First-principles data

crystal; case; theory; shortest bond from adsorbate Si to surface Ru [Å]
trisilylamine adsorbed on bare Ru(0001); coverage 0.99 per nm², reacted: split into Si3NH6 (on Ru) and 3 × H (on Ru), 3 Si-H bonds opened; vdW-DF2; 2.41